First-principles data

r2SCAN+rVV10 predicts that samarium oxysulfide (0001) covered by chromium aluminum carbide (0001) has a minimum distance across the interface d_min of 1.98 angstrom and an interface dipole Δ of 1.86 eV. r2SCAN+rVV10 predicts that magnesium sulfide (100) covered by LiZn(111) has a minimum distance across the interface d_min of 2.35 angstrom and an interface dipole Δ of 0.01 eV.